First-principles data

compound, system, functional, remark, soft-mode frequency along a [cm-1], soft-mode frequency along b [cm-1], soft-mode frequency along c [cm-1], soft-mode share of the ionic permittivity along a, soft-mode share of the ionic permittivity along b, soft-mode share of the ionic permittivity along c
perovskite SrZrO3 with 1 W for Zr and 1 Sr vacancy in 8 formula units, "lowest arrangement found, stress-free, space group P1, pseudocubic axes a ≤ b ≤ c", DFT-LDA, "the same calculation in r2SCAN+rVV10 missed its lab check; the cell is polar, so this may be a frozen ferroelectric's response", 83, 104, 212, 0.11, 0.13, 0.16
V/N co-substituted anatase TiO2 with 1 V on the Ti sublattice and 1 N on the O sublattice per 16 f.u., "lowest-energy configuration found, zero stress, space group Pm, axes of the ideal anatase cell with a ≤ b", r²SCAN+rVV10, this method missed its lab check, 247, 245, 339, 0.77, 0.16, 0.64